Compound; Symmetry; Method; Remark; ΔE_f [eV/atom]
monoclinic ordered Sc2Te0.75Se2.25; C2; MACE-MPA-0 (machine-learned potential); -; -1.59
trigonal Zn2Rh3Sb; P-3m1; HSE06; doubtful: it includes the strain energy of another functional's geometry; -0.67
monoclinic AgAuCl4 (silver tetrachloroaurate); C2/m; r2SCAN; doubtful: it includes the strain energy of another functional's geometry; -0.48
monoclinic PdSc2Si2; C2/m; PET-OMAD-S (machine-learned potential); -; -1.00
tetragonal Ni2Pt5Fe2Si; P4/mmm; PET-OMat-S (machine-learned potential); -; -0.20
SrGeN2O8; C2/m; SOGGA11; -; -0.44
PtAuS2; P2/m; mBEEF; doubtful: it includes the strain energy of another functional's geometry; -0.20
cubic MnTaVGe; F-43m; SOGGA; -; 0.01